At the r2SCAN with HSE06's shift level, a-Ge12Se44Te44 (remark: a learned potential made the glass) shows a refractive index at a wavelength of 1550 nm of 3.690.
According to r2SCAN with HSE06's shift, amorphous Ge5Se74Te21 (remark: a learned potential made the glass) has a refractive index at a wavelength of 1550 nm of 3.111.